Calculated properties

When the (110) face of IrGe2 (iridium germanide) (Fm-3m, #225) (16.7 Å film) is calculated with v2-sregTM, the work function is 4.74 eV.